Calculated properties

We ran HSE06 on r2SCAN geometries on an In atom (neighbours O at 2.01, 2.05, 2.08, 2.26 and 2.34 Å; nearest metal In at 3.27 Å; 2.51 Å from the defect) at an O vacancy (charge +2; the missing O was bonded to 3 In and 1 Zn; nearest metals In at 2.5 Å, In at 2.5 Å, In at 2.6 Å, Zn at 2.7 Å and In at 3.3 Å) in amorphous phase of In-Ga-Zn-O with 10:1:1 cation stoichiometry (remark: such values missed their lab check, which had only other elements; a learned potential made the glass; the sign means little, as η is near 1) and found that its C_Q(¹¹⁵In) is -287 MHz and its asymmetry parameter η of the electric field gradient tensor is 0.99.
We ran DFT (r2SCAN) on an In atom (bonded to 6 O; 3.06 Å from the defect) at interstitial H (charge +1; as a hydroxyl; nearest metals Zn at 2.4 Å, In at 2.5 Å, In at 2.8 Å, In at 3.0 Å and In at 3.1 Å) in amorphous In-Ga-Zn oxide (In:Ga:Zn = 5:1:3) (remark: such values missed their lab check, which had only other elements; a learned potential made the glass) and found that its C_Q(¹¹⁵In) is -323 MHz and its asymmetry parameter η of the electric field gradient tensor is 0.07.
We ran LAK on r2SCAN geometries on an In atom (bonded to 5 O; 2.76 Å from the defect) at interstitial H (charge +1; as a hydroxyl; nearest metals Zn at 2.3 Å, Zn at 2.5 Å, In at 2.5 Å, In at 2.6 Å and In at 2.8 Å) in am-InGaZnO₄ (remark: such values missed their lab check, which had only other elements; a learned potential made the glass; the sign means little, as η is near 1) and found that its C_Q(¹¹⁵In) is 237 MHz.
When an In atom (with a share of the trapped electrons; neighbours O at 2.09, 2.27 and 2.37 Å; nearest metal Zn at 2.74 Å; 2.63 Å from the defect) at interstitial H (charge -1; as a hydroxyl; nearest metals Zn at 2.5 Å, Zn at 2.5 Å, In at 2.6 Å, In at 2.9 Å and In at 3.0 Å) in amorphous phase of In-Ga-Zn-O with 4:2:3 cation stoichiometry is calculated with LAK on r2SCAN geometries (remark: such values missed their lab check, which had only other elements; a learned potential made the glass; it may ionize in a larger cell; metals trap two of the electrons, and in HSE06 such forms are almost never as stable as charge +1), the C_Q(¹¹⁵In) is -429 MHz and the asymmetry parameter η of the electric field gradient tensor is 0.35.